First-principles data

We ran RPBE on r2SCAN+rVV10 geometries on the W/o-Hf0.5Zr0.5O2/W stack in short circuit ((001)-oriented Pca2_1 film, (110)-oriented metal) (8 cation planes thick, ordered alloy, bcc W strained to fit the film, abrupt single-domain model, polarization counted from cubic fluorite, with 1/2 O removed and 1/2 F added for each outermost cation at its top interface, polarized away from the top interface) (remark: not checked against measurements) and found that its out-of-plane electric field in the film (negative if it opposes the polarization) is 2.7 MV/cm.